Computed values

thermal atomic layer deposition of Rh on Rh(111) using [RhCl(PF₃)₂]2 and N₂H₄ (doses: 10 Pa for 2 s then 100 Pa for 10 s, with 5 s purges) was studied in a mean-field microkinetic model on r2SCAN+rVV10//rev-vdW-DF2 (worse than guessing on published processes) (remark: this model missed its lab check; the slab's lower magnetic state isn't used; no growth of Rh; that may be false, as this functional puts deposition too far uphill), where its net GPC (Rh, 100 °C) equals 0.00 atoms/nm².